Within DFT-HSE06, Cd2ZnTe3 [C2, monoclinic] is found to have a theoretical width of the largest electronic gap close to EF of 1.657 eV and a theoretical energy gap between occupied and unoccupied states of 1.657 eV.